According to r2SCAN+D3(BJ), trigonal TiPtS4 (No. 164) (at the lattice parameters of TiPtSe4) (remark: without LO-TO splitting) has a top zone-centre optical mode of 326 cm-1.